{"formula": "a shorted capacitor of polar (Pca21) ZrO2 (001) between Ti-ended TiN(111) electrodes", "case": "8 cation planes thick, rock-salt TiN strained to fit the film, abrupt single-domain model, polarization counted from cubic fluorite, with 1/2 N added for each outermost cation at its top interface, polarized away from the top interface", "xc": "r2SCAN+rVV10", "remark": "not checked against measurements; a band edge is near the Fermi level in r2SCAN+rVV10, so carriers may spill into the film", "fraction of the bulk out-of-plane polarization retained at the center of the film [%]": 83}